Computed values

DFT-r2SCAN predicts that Hf1 In1 Mn1 S3 (Cmcm) (300 K) (remark: metallic, and in good metals electrons carry most of the heat; the lattice part leaves out scattering by electrons, so may be too high) has a κL ∥ a (within one 100 nm grain) of 1.1 W m-1 K-1, a b-axis lattice thermal conductivity of a single 100 nm grain of 0.23 W m-1 K-1 and a single-grain lattice thermal conductivity κl (c axis, 100 nm grain) of 0.82 W m-1 K-1.